Calculations on a Hf atom (in C11H13Hf; bonded to 11 C, and to Cl of the surface) of reacted HfCp2Me2 (split into C11H13ClHf (with Cl from the slab, with no bond to the surface) and CH3 (on Si)) on Si(100)-(2×1):Cl with Cl–Si–Si–Cl dimers (at a coverage of 0.85/nm²) with r2SCAN+rVV10 (remark: other products may be lower) yield a minimum bond distance r_min(Hf–C) of 2.24 angstrom, a d_max(Hf–C) of 2.53 angstrom, a Hf–Cl bond length to the surface of 2.41 angstrom and a height above the topmost non-hydrogen atom of the adsorbate-free surface of 3.9 angstrom.
With B2GP-PLYP-D3(BJ)//ωB97X-D3(BJ), we obtain for the gas-phase ion-pair formation e⁻ + Ni(EtCp)H → Ni(EtCp)⁺ + H⁻ + e⁻ (remark: not checked against measurements; a ground state's spin is unsure) a thermochemical threshold E_th(0 K) of 8.93 eV.
With DFT-r2SCAN, we obtain for wurtzite GaN containing 8.33 at.% indium relative to total cations ((0001) film, ε_xx = ε_yy = -3%, single SQS cell (Ga44In4N48), single ferroelectric domain) (remark: the same calculation in r2SCAN+rVV10 missed its lab check) a clamped-film piezoelectric coefficient d33,f along the film normal of 1.04 pm/V.
Calculations on h-BN-like AlN with 33.3% Lu substitution on the cation sublattice, layers constrained to be planar (stress-free, Al32Lu16N48 SQS supercell, one configuration) with r2SCAN+rVV10 yield an average Bader charge of Al of 2.50 e, an average Bader charge of Lu of 1.92 e and an average Bader charge of N of -2.31 e.
Calculations on one N atom captured by the Si monovacancy in RhSi (rhodium silicide) (space group Pnma) with RPBE on rescaled r2SCAN geometries (remark: not checked against measurements) yield a common logarithm of the vacancy content per matrix atom that puts half of the N in N–vacancy complexes at 100 °C of -13.8, a common logarithm of the vacancy content per matrix atom that puts half of the N in N–vacancy complexes at 400 °C of -8.0 and a common logarithm of the vacancy content per matrix atom that puts half of the N in N–vacancy complexes at 800 °C of -5.4.
Calculations on an As-for-Ga substitution (AsGa) in zinc blende gallium phosphide (net charge +2 e) with DFT-r2SCAN yield a distance of the arsenic atom from its nominal lattice position of 0.00 angstrom.
With harmonic transition-state theory on r2SCAN+rVV10//rev-vdW-DF2, we obtain for the dissociation of Si(CH3)2(OC(CH3)(CHC(CH3)(O)))* into Si(CH3)(OC(CH3)(CHC(CH3)(O)))* and CH3* on Ru(0001) (remark: the same calculation in rev-vdW-DF2 missed its lab check on barriers) a decadic logarithm of the forward rate coefficient in s⁻¹ at 200 °C of 10.0, a decadic logarithm of the forward rate coefficient in s⁻¹ at 300 °C of 10.5, a decadic logarithm of the forward rate coefficient in s⁻¹ at 400 °C of 10.9 and a log10 of the reverse rate constant in s⁻¹ at 300 °C, per site at unit coverages of 5.5.
With optB88-vdW//rev-vdW-DF2, we obtain for the reaction SiN* → N* + Si* on Ru/Si-terminated CsCl-type RuSi(110) (remark: the same calculation in rev-vdW-DF2 missed its lab check; the saddle has no imaginary mode on a rigid slab) a transition-state energy relative to the adsorbed reactant of 1.20 eV.
Calculations on the splitting of the silicon model compound SiH(SiH3)2-SiH3 at the Si-Si bond by NH3 in water (direct mechanism with no adduct intermediate, 3 additional explicit waters, etchant concentration 1 mol/L) with ωB97M-V/SMD//B3LYP-D4 (remark: this method missed its lab check) yield a ΔG‡ component at 25 °C from the electronic energy in vacuum of 139.3 kJ mol⁻¹, a continuum solvation correction ΔΔG_solv to the free-energy barrier at 25 °C of -24.9 kJ mol⁻¹, a ZPE contribution to ΔG‡ at 25 °C of -11.5 kJ mol⁻¹, a thermal enthalpy term in the activation free energy at 25 °C of 2.6 kJ mol⁻¹ and an entropic contribution (−TΔS‡) to the Gibbs free energy of activation at 25 °C of 44.8 kJ mol⁻¹.
With HISS, we obtain for oxygen-vacancy–nitrogen complex near the interface of an amorphous Al2O3 film on amorphous InGaZnO4 (depth in a-InGaZnO4 = 0.2 Å, relative to interface 1) (remark: one site in one model; a metastable level in HSE06; the glass itself may hold the carrier; the same calculation in HSE06 missed its lab check) an ε(0/-1) − E_VBM, a-InGaZnO4 of 2.90 eV.
Calculations on the elementary step *WF6 + *BH2 → *WF5 + *BH2F on the W(110) surface with optB88-vdW//rev-vdW-DF2 (remark: the same calculation in rev-vdW-DF2 missed its lab check; an adsorbed state has a lower form, perhaps behind a barrier; the path may rise further; only an estimate, as no saddle converged; further bonds break past the saddle) yield an energy barrier measured from the isolated adsorbed reactants of 0.36 eV.
With B3LYP-D4/C-PCM, we obtain for the aqueous cleavage of the Ti-N bond of Ti(OOH)(OH)2-NHTi(OH)3 (a cluster model of titanium nitride in peroxide) by water (3 further explicit waters, in pure water, hydrolysis) (remark: this method missed its lab check; the metal has fewer neighbors than in many solids, so may react far more easily than its film; the metal may hold too few waters; ωB97M-V's barriers on metals are below measured ones; forms with a further bridge, which can be much lower, were left out) a Gibbs energy change at 25 °C on going from the structure at the foot of the ωB97M-V barrier to the one at its top of 17.9 kJ mol⁻¹.